Calculated properties

[DFT-r2SCAN] InCo4As3 (space group Imm2, orthorhombic): (ρλ)_max (worst transport axis) = 56.9 ×10⁻¹⁶ Ω m²
[DFT-r2SCAN] ZnPd3Ca4 (space group I4/mcm, tetragonal): (ρλ)_max (worst transport axis) = 27.8 ×10⁻¹⁶ Ω m²
[DFT-r2SCAN] Al2Ga3Y (space group C2/c, monoclinic): (ρλ)_max (worst transport axis) = 25.6 ×10⁻¹⁶ Ω m²
[DFT-r2SCAN] ScCo2Si3 (space group C2/m): (ρλ)_max (worst transport axis) = 62.7 ×10⁻¹⁶ Ω m²
[DFT-r2SCAN] RuFe2Ti3 (space group P4/mmm, tetragonal): (ρλ)_max (worst transport axis) = 61.6 ×10⁻¹⁶ Ω m²
[DFT-r2SCAN] LaNi5Si3 (space group Cmcm): (ρλ)_max (worst transport axis) = 27.5 ×10⁻¹⁶ Ω m²
[DFT-r2SCAN] Pd3Ge4 (space group R-3m, rhombohedral): (ρλ)_max (worst transport axis) = 16.5 ×10⁻¹⁶ Ω m²
[r²SCAN+rVV10] AgSe5 (space group Cc, monoclinic): (ρλ)_max (worst transport axis) = 170 ×10⁻¹⁶ Ω m²